amorphous gallium-zinc oxide (1:5 Ga:Zn), Zn atom (bonded to 4 O at 1.93 to 1.99 Å) (the lower in coupling of 2 such), quenched sample no. 4, free of defects | LAK on r2SCAN geometries (remark: such values missed their lab check; a learned potential made the glass) | quadrupole coupling C_Q of ⁶⁷Zn 14.4 MHz
SiO2 on (11-20) 4H-SiC, O atom (bonded to 2 Si at 1.61 to 1.62 Å with an angle of 116°; 4.1 Å from the defect's centre; 1.4 Å into the amorphous SiO2 from the interface) at Si on C's site (charge 0; 2.0 Å into the 4H-SiC from the interface) in a stack | HSE06 ΔSCF (remark: atoms' shifts narrowly missed their lab check; one small model of the interface) | core-level O 1s binding-energy shift (relative to the mean line inside the amorphous SiO2 without the defect) -0.83 eV
aqueous cleavage of the Si-O bond of Si(OH)3-OPO(OH)2 (a cluster model of phosphosilicate glass) by HF with HCl, 3 more waters included explicitly, 1 mol dm⁻³ etchant with its components already associated, proceeds associatively | LC-ωPBE-D3(BJ)/SMD//B3LYP-D4 (remark: this method missed its lab check) | Gibbs energy of the reactant complex relative to the separated reactants (25 °C) -14.0 kJ/mol | Gibbs energy of the first transition state relative to the separated reactants (Si-F forms and H transfer, 25 °C) 30.7 kJ/mol | Gibbs energy of the intermediate relative to the separated reactants (adduct, 25 °C) -21.4 kJ/mol | Gibbs energy of the second transition state relative to the separated reactants (Si-O breaks, 25 °C) -0.9 kJ/mol | Gibbs energy of the product complex relative to the separated reactants (25 °C) -24.4 kJ/mol
Si(100)-(2×1), with one H on each dimer atom, etch step (*Si)2SiBr2 + Br(g) → (*Si)SiBr3 + *Si• (Br• breaking the Si-Si back bond; once the site has reacted with 1 HBr), 1.18 nm² cell | HSE06-D3(BJ)//r2SCAN+rVV10 (remark: this method missed its lab check on barriers; a barrierless path may exist; a structure isn't fully relaxed; its electronic state is in doubt; semilocal DFT tends to lower or remove radicals' barriers; the path was followed in a higher electronic state; without the halogen atom's spin-orbit coupling) | transition-state energy (relative to the separated reactants) -0.91 eV